Simulation summary

freestanding (111)-oriented nonpolar Pbcn HfO₂ thin film with a thickness of 8 cation layers, indexing cell: 4.9 × 5.7 × 5.2 Å, adsorbates: none by r²SCAN on r²SCAN+rVV10 geometries (remark: not checked against measurements; it may have no barrier to the lower form; only metastable) => surface energy γ (mean of both faces) 1.5 J/m2, E_rel (reference: bulk monoclinic P21/c) 371.8 meV per cation, absolute electrostatic potential energy difference between the vacuum regions on either side of the slab 0.00 eV